Simulation summary

Formula; Case; Theory; Remark; Result
Mg at the Ir Σ3 (112)[1-10] symmetric tilt GB (fcc); A = 0.72 nm² per solute; r2SCAN; only its sign was checked against measurements; "ΔW_sep per solute atom (Rice-Wang), solute at the most stable site of either fracture surface, negative for embrittlement -1.23 eV; ΔW_sep (solute at its lowest-energy fracture-surface site) -0.27 J m-2"
interstitial F at the metastable form of the coincidence interface of Si-terminated NiSi2(111) with N-terminated TiN(111); areal solute density 1/0.88 nm⁻², commensurate 7:12 surface cells, θ = 10.9°, ε(TiN) = -2.8%, -2.8%; PBEsol; "the same calculation in r2SCAN missed its lab check; an idealized interface, with no sites tried inside the TiN; the clean interface may be only metastable; the fracture surfaces are metastable; the conductor would break within itself first"; effect of solute on work of separation, per solute atom, Rice-Wang (positive = cohesion-enhancing, negative = embrittling), NiSi2-side fracture surface carrying the solute -2.29 eV
Sb at the (530)[001] Σ17 symmetric tilt GB in bcc Mo; A = 0.87 nm² per solute; r2SCAN; only its sign was checked against measurements; "ΔW_sep per solute atom (Rice-Wang), solute at the most stable site of either fracture surface, negative for embrittlement -2.68 eV; ΔW_sep (solute at its lowest-energy fracture-surface site) -0.49 J m-2"
Ge→Al substitution (Ge in place of Al) at the Σ3 (111)[1-10] symmetric tilt GB in CsCl-structure NiAl; A = 0.57 nm² per solute; RPBE; "not checked against measurements; the fracture surfaces are metastable"; ΔW_sep per solute atom (Rice-Wang), solute at the most stable site of either fracture surface, negative for embrittlement -0.99 eV